ordered Sn0.5Ge0.5 (Imm2), +2.25% shear strain between [010] and [100]
functional: GFN1-xTB (tight binding)
remark: without LO-TO splitting
ω_max(Γ): 255 cm-1

Ag1 Ca2 P2 Pd1 (P-6m2)
functional: DFT-PBEsol
bulk modulus B0: 79 GPa

magnesium germanium nitride (MgGeN2) (R-3m)
functional: PET-OMat-S+D3(BJ) (machine-learned potential)
VRH shear modulus G: 155.0 GPa
aggregate Young's modulus Y (VRH): 361.4 GPa
C11: 441.2 GPa
C12: 99.30 GPa
C13: 27.38 GPa
C33: 436.0 GPa

Al1 C2 W2 Zr1 (P63/mmc), on the lattice of ZrTa2AlC2
functional: DFT (LDA)
average DOS within approximately ±0.4 eV of the Fermi level: 0.513 states/eV per atom

Au1 Pt1 (P-6m2)
functional: DFT-r2SCAN
atomic volume: 20.2 Å3/atom

Ca1 H6 Ir1 Li1 (F-43m)
functional: N12
bulk modulus B0: 50 GPa

Au1 Cu2 Pd2 (C2/m)
functional: PET-OMat-S (machine-learned potential)
VRH shear modulus G: 40.81 GPa
aggregate Young's modulus Y (VRH): 112.3 GPa
polycrystalline Poisson's ratio ν (Hill average): 0.375
polycrystalline longitudinal elastic wave velocity vl: 4.082 km s⁻¹
speed of sound (shear waves, polycrystal): 1.824 km s⁻¹
Debye temperature derived from elastic moduli: 251.0 K

Au1 Sb2 Sn1 (Cmmm)
functional: mBEEF
atomic volume: 25.1 Å3/atom

Cu2 Li1 S4 Sb1 (I-42m), on the lattice of LiCu2BiS4
functional: DFT-HSE06
calculated minimum direct band gap: 1.412 eV

Cr1 F5 Rb2 (P4/mmm), +4.5% biaxial strain in the (001) plane, other dimensions held
functional: DFT-HSE06
largest normal-mode wavenumber at the simulation cell's Brillouin-zone center: 597.5 cm-1
largest on-site spin moment: 2.570 Bohr magnetons
E(ε) − E(0): 10.31 meV atom⁻¹
average of the two in-plane principal stresses (tension taken as positive): 1.713 GPa

Co2 Cu3 Ni1 Sn6 (R-3)
functional: PET-OMAD-S (machine-learned potential)
frequency of the lowest Γ-point optical mode (negative values denote imaginary frequencies): 80.31 cm-1

Hg2Zn3S4Se (Imm2)
functional: PET-OMat-S (machine-learned potential)
bulk modulus B0: 58 GPa

Ag3 K1 Se4 Ti1 (P-43m)
functional: r²SCAN+D3(BJ)-ATM
remark: without LO-TO splitting
ω_max(Γ): 323 cm-1

Mg1 Ni4 Ti1 (F-43m)
functional: MACE-MPA-0 (machine-learned potential)
polycrystalline longitudinal elastic wave velocity vl: 6.080 km s⁻¹
speed of sound (shear waves, polycrystal): 3.205 km s⁻¹
Debye temperature derived from elastic moduli: 456.8 K

Mn3 Pt1 (Pm-3m)
functional: DFT-PBEsol
lattice parameter a: 3.592 Å
density: 12.89 g cm⁻³
average nearest-neighbor distance ⟨dNN⟩: 2.540 Å
shortest Mn nearest-neighbour distance: 2.540 Å
distance from Mn to its farthest first-shell neighbor: 2.540 Å

Ga4SnBi2Se (I-42m), on the lattice of Ga4SnSb2Se
functional: SevenNet-l3i5+D3(BJ) (machine-learned potential)
remark: without LO-TO splitting
ω_max(Γ): 230 cm-1